L12 TiNi3 (space group Pm-3m) was studied in r2SCAN, where its bulk modulus K equals 213 GPa.
Within PBE, ZnAg₂Mg (space group Fm3̄m) is found to have a bulk modulus K of 77 GPa.
Within PBE, Co₇Hf₄Ge₆ (space group Im3̄m) is found to have a bulk modulus K of 175 GPa.
Within PBE, Ti5Nb7Sn4 (space group P2) is found to have a bulk modulus K of 140 GPa.